Simulation summary

formula & symmetry & case & theory & remark & (001) out-of-plane strain [%] \\
\hline
Al$_{2}$AsSb & P$\bar{4}$m2 & +1.5% equibiaxial strain in (001) & DFT-PBEsol & - & -1.527 \\
OsO$_{2}$ & P4$_{2}$/mnm & +3% equibiaxial strain in (001) & DFT-PBEsol & - & -2.279 \\
PbTiO$_{3}$ & P4mm & +3% equibiaxial strain in (001) & DFT-PBEsol & - & -5.212 \\
Sc$_{3}$AlN$_{4}$ & I4/mmm & +0.5% equibiaxial strain in (001) & DFT-PBEsol & - & -0.288 \\
AlB2N2P & I-4m2 & +1.2% biaxial strain in the (001) plane & DFT-PBEsol & - & -0.830 \\
Sn2GeSi & P-4m2 & +3.6% biaxial strain in the (001) plane & DFT-r2SCAN & - & -3.005 \\
Al$_{3}$P$_{2}$Sb & I$\bar{4}$m2 & -0.8% equibiaxial strain in (001) & DFT-PBEsol & - & 0.845 \\
Cd2SSe & P-4m2 & -0.8% biaxial strain in the (001) plane & DFT-PBEsol & - & 1.159 \\
NaPF$_{6}$ & Fm$\bar{3}$m & +1.5% equibiaxial strain in (001) & DFT-r2SCAN & doubtful & -0.247 \\
Zn$_{2}$STe & P$\bar{4}$m2 & +1.5% equibiaxial strain in (001) & DFT-PBEsol & - & -1.816 \\
GaBAs$_{2}$ & P$\bar{4}$m2 & +1.2% equibiaxial strain in (001) & DFT-r2SCAN & - & -0.756 \\
rutile SnO$_{2}$ & P4$_{2}$/mnm & -1.6% equibiaxial strain in (001) & DFT-PBEsol & - & 1.214 \\